Computed values

At the HSE06 level, the complex formed by fluorine substituting for oxygen and niobium substituting for hafnium in m-hafnium oxide (charge 0, spin 1, on the O site with 3 Hf at a mean 2.08 Å, about C1 symmetry, nucleus: Hf with 7 O at 2.04 to 2.26 Å, 3.33 Å from the atom with the most spin) (remark: hardly checked against measurements for such a metal; the isotropic part lacks core polarization) shows an A_iso(¹⁷⁷Hf) of 3.53 MHz and an axial part (A∥ − A_iso)/2 of the ¹⁷⁷Hf hyperfine tensor of -0.10 MHz.